{"formula": "tetragonal Ag3Hg2In3Te8", "sg": "P-4, no. 81", "xc": "r²SCANh", "volume [Å³ per atom]": 34.2}
{"formula": "EuGe2-type strontium digermanide", "xc": "r²SCAN with the coupling to phonons", "Sommerfeld coefficient γ in r2SCAN, with any correction for spin-orbit coupling [mJ/(mol K²)]": 0.77}
{"formula": "cubic zinc telluride (ZnTe)", "sg": "F-43m, no. 216", "xc": "DD-RSH-CAM with spin-orbit coupling", "theoretical band gap [eV]": 2.40, "experiment": "band gap = 2.26 eV (cubic, 300 K)"}
{"formula": "tetragonal CCeMo2Si2(102)", "sg": "P4/mmm, no. 123", "xc": "r2SCAN", "work function [eV]": 3.90}
{"formula": "rhombohedral Gd6IrO12", "sg": "R-3, no. 148", "xc": "r2SCAN", "volume [Å³ per atom]": 14.1}
{"formula": "monoclinic F5HfRb", "sg": "P21/c, no. 14", "xc": "r²SCAN+rVV10", "shear modulus [GPa]": 18, "Young's modulus [GPa]": 49}
{"formula": "trigonal C5N6", "sg": "P3221, no. 154", "xc": "r²SCAN+rVV10", "formation energy [eV per atom]": 0.54}
{"formula": "tetragonal Mg4MnTe5", "sg": "I-4, no. 82", "xc": "r²SCAN+rVV10", "lowest optical vibration at Γ [cm⁻¹]": 59}